Compound, Case, Theory, Remark, Result
CH₃NC(CH₃)(O)NCH₃(ads) → CH₃NC(CH₃)O(ads) + CH₃N(ads) on Ru(0001), -, r2SCAN+rVV10//rev-vdW-DF2, the same calculation in rev-vdW-DF2 missed its lab check, barrier height from the adsorbed reactant to the transition state 0.29 eV
reaction SiClI3* → SiClI2* + I* on Si-terminated ZrSi2(021) (axes c < a < b), -, optB88-vdW//rev-vdW-DF2, "the same calculation in rev-vdW-DF2 missed its lab check; the path may rise further; only an estimate, as no saddle converged; the top lies below the separated reactants or products", barrier height from the adsorbed reactant to the transition state -0.08 eV; ETS relative to the gas-phase reactant -1.02 eV
elementary step *SiClF → *SiF + *Cl on the Ni/Si-terminated (010) facet of NiSi in the cell setting with b < a < c, -, r2SCAN+rVV10//rev-vdW-DF2, the same calculation in rev-vdW-DF2 missed its lab check; the surface itself rearranges, barrier height from the adsorbed reactant to the transition state 0.53 eV
dissociation of adsorbed MoCl into adsorbed Mo and Cl on Mo(110) with 6.2 preadsorbed I atoms per nm², A = 1.12 nm², r2SCAN+rVV10//rev-vdW-DF2, "the same calculation in rev-vdW-DF2 missed its lab check on clean surfaces' barriers; the barrier may be too high, as the path starts above the reactants' lowest state", "barrier height from the adsorbed reactant to the transition state 0.64 eV; reverse barrier referenced to the products adsorbed separately 0.88 eV; change in apparent activation energy relative to the clean surface, both measured from the gas phase 1.22 eV"
(CH₃)₃CNH₂* → (CH₃)₃CNH* + H* on the Si-terminated tetragonal MoSi₂(112) surface, -, RPBE//rev-vdW-DF2, -, barrier height from the adsorbed reactant to the transition state 1.08 eV; ETS relative to the gas-phase reactant 0.53 eV
the reaction Al(CH3CH(CH2)CH3)F2* → Al(CH3CH(CH2)CH3)F* + F* on Al-terminated Al3Ti(110), -, RPBE//rev-vdW-DF2, -, barrier height from the adsorbed reactant to the transition state 0.53 eV; ETS relative to the gas-phase reactant -0.53 eV
the reaction Ru(EtCp)2* → Ru(EtCp)* + (EtCp)* on Ru/Si-terminated CsCl-type RuSi(110), -, r2SCAN+rVV10//rev-vdW-DF2, the same calculation in rev-vdW-DF2 missed its lab check; the saddle is mainly another motion than the bond's breaking, barrier height from the adsorbed reactant to the transition state 2.13 eV; ETS relative to the gas-phase reactant 1.06 eV
WBr₅* → WBr₄* + Br* on the Si-terminated tetragonal WSi₂(112) surface, -, RPBE//rev-vdW-DF2, "the barrier may be too low, as DFT didn't follow the whole path; the top lies below the separated reactants or products", barrier height from the adsorbed reactant to the transition state -0.02 eV; ETS relative to the gas-phase reactant -1.77 eV
Al(CH₃CH(CH₂)CH₃)F* → AlF* + CH₃CH(CH₂)CH₃* on the Al/Co-terminated CoAl(110) surface, -, r2SCAN+rVV10//rev-vdW-DF2, the same calculation in rev-vdW-DF2 missed its lab check; the slab's lower magnetic state isn't used, barrier height from the adsorbed reactant to the transition state 0.11 eV
the reaction cyclo[C(CH2)CHCHCHCH]* → cyclo[C(CH)CHCHCHCH]* + H* on Rh(211), -, optB88-vdW//rev-vdW-DF2, the same calculation in rev-vdW-DF2 missed its lab check, barrier height from the adsorbed reactant to the transition state 0.87 eV; ETS relative to the gas-phase reactant -2.71 eV
Rh(CH₂CHCH₂)(CO)₂* → Rh(CH₂CHCH₂)(CO)* + CO* on Al/Rh-terminated RhAl(110), -, RPBE//rev-vdW-DF2, -, barrier height from the adsorbed reactant to the transition state 0.20 eV; ETS relative to the gas-phase reactant -1.27 eV
fragmentation of surface-bound MoO₂(NH₂)Cl₂ into surface-bound MoO₂Cl₂ and NH₂ on the (001) face of beta-Mo₂N terminated by molybdenum and nitrogen, -, RPBE//rev-vdW-DF2, -, barrier height from the adsorbed reactant to the transition state 0.53 eV
elementary step SiF₂CH₃* → SiFCH₃* + F* on the Ni-terminated (100) surface of δ-Ni₂Si (axes b < a < c), -, optB88-vdW//rev-vdW-DF2, the same calculation in rev-vdW-DF2 missed its lab check, barrier height from the adsorbed reactant to the transition state 0.83 eV
decomposition of adsorbed SiCl₂OCH(CH₂N(CH₃)₂)(CH₃) to adsorbed dmap and SiCl₂ on silicon-terminated NiSi₂(111), dmap: 1-dimethylamino-2-propoxide, RPBE//rev-vdW-DF2, -, barrier height from the adsorbed reactant to the transition state 0.73 eV
the reaction Al(CH3)Br* → Al(CH3)* + Br* on Al-terminated γ-TiAl(110), -, rev-vdW-DF2, this method missed its lab check, barrier height from the adsorbed reactant to the transition state 0.08 eV
"surface reaction COOH_ads → CO_ads + OH_ads on CoSi₂(111), Si termination", -, RPBE//rev-vdW-DF2, -, barrier height from the adsorbed reactant to the transition state 0.72 eV
reaction Ni(CH3CH(CH2)CH3)Cl* → NiCl* + CH3CH(CH2)CH3* on Al/Ni-terminated NiAl(110), -, optB88-vdW//rev-vdW-DF2, the same calculation in rev-vdW-DF2 missed its lab check, barrier height from the adsorbed reactant to the transition state 0.68 eV
SiH₂* → SiH* + H* on Ir(211), -, RPBE//rev-vdW-DF2, the saddle is mainly another motion than the bond's breaking, barrier height from the adsorbed reactant to the transition state 0.14 eV
the reaction CoCp(CO)* → Co(Cp)* + CO* on Co(0001), -, rev-vdW-DF2, "this method missed its lab check; the saddle has no imaginary mode on a rigid slab; the barrier may be far too high, as the path may not begin at the reactant's lowest pose; an earlier saddle may be higher", barrier height from the adsorbed reactant to the transition state 0.79 eV
reaction Ta((CH3)3CN)(N(CH3)2)3(NH)* → Ta((CH3)3CN)(N(CH3)2)3* + NH* on N-terminated ε-TaN(10-11), -, rev-vdW-DF2, "this method missed its lab check; the saddle has no imaginary mode on a rigid slab; the barrier may be too low, as DFT didn't follow the whole path", barrier height from the adsorbed reactant to the transition state 0.21 eV
*Al(N(CH₃)₂)3Cl → *Al(N(CH₃)₂)2Cl + *N(CH₃)₂ on IrAl(110) (Al/Ir termination), -, rev-vdW-DF2, this method missed its lab check; DFT didn't follow the whole path, barrier height from the adsorbed reactant to the transition state 0.59 eV
the reaction CH3OH* → CH2OH* + H* on Si-terminated C49-TiSi2(021) (axes a < c < b), -, r2SCAN+rVV10//rev-vdW-DF2, the same calculation in rev-vdW-DF2 missed its lab check, barrier height from the adsorbed reactant to the transition state 1.26 eV; ETS relative to the gas-phase reactant 0.69 eV
the reaction NbBr5* → NbBr4* + Br* on Si-terminated NbSi2(10-12), -, RPBE//rev-vdW-DF2, it probably has a faster way to split, barrier height from the adsorbed reactant to the transition state 0.12 eV; ETS relative to the gas-phase reactant -0.96 eV
CH₂CH* → C₂H₂* + H* on the Si-terminated Mo₅Si₃(110) surface, -, RPBE//rev-vdW-DF2, "the barrier may be too low, as DFT didn't follow the whole path", barrier height from the adsorbed reactant to the transition state 0.83 eV
dissociation of adsorbed Cu(CH₃C(CH₂)CH₃) into adsorbed Cu and adsorbed CH₃C(CH₂)CH₃ on Al-terminated θ-CuAl₂(001), -, rev-vdW-DF2, this method missed its lab check; the saddle has no imaginary mode on a rigid slab; the saddle is mainly another motion than the bond's breaking, barrier height from the adsorbed reactant to the transition state 0.83 eV
the reaction CHCHC* → CHC* + CH* on Si-terminated Mo3Si(110), -, rev-vdW-DF2, this method missed its lab check, barrier height from the adsorbed reactant to the transition state 1.69 eV
reaction NH* → H* + N* on N/Ti-terminated TiN(100), -, rev-vdW-DF2, this method missed its lab check, barrier height from the adsorbed reactant to the transition state 2.23 eV